DFT (r2SCAN) predicts that Ru$_4$GeSi$_3$ (110) [P4/mmm] (8.3 Å film) has a surface energy γ of 1.59 J m-2. PBEsol+DMFT gives NbWCo$_{10}$Pt$_2$Al$_2$ [Imm2] a largest long-lived d-shell local moment in the paramagnetic state of 0.587 μB, a largest instantaneous d-shell magnetic moment of 1.735 μB and a mass enhancement m*/m of 1.723. DFT-PBEsol gives Rb$_3$K$_2$CuAs$_2$ [R-3m] (remark: doubtful) a hole eff. mass (directional harmonic avg.) of 1.303 m0. DFT-PBEsol predicts that Zr$_2$Pd$_4$ZnAl (10-10) [P-3m1] (11.1 Å film) has a near-Fermi-level density of states (DOS, window half-width ≈ 0.2 eV) of 0.576 states/eV per atom. DFT (r2SCAN) gives Hf$_4$FeGa [P4/mcc] a formation energy from the elements of -0.22 eV atom⁻¹. HSE03 predicts that Sc$_4$RhAu$_2$Ag (11-20) [R-3m] (9.4 Å film) has a calculated band gap of 0.00 eV. AM05 predicts that Ni$_2$MnIn (110) [Fm-3m] (8.4 Å film) has a work function Φ of 4.26 eV. DFT-PBEsol gives Co-site Bi in cobalt distannide [I4/mcm] (1 in 8) a near-Fermi-level density of states (DOS, window half-width ≈ 0.4 eV) of 0.630 states/eV per atom.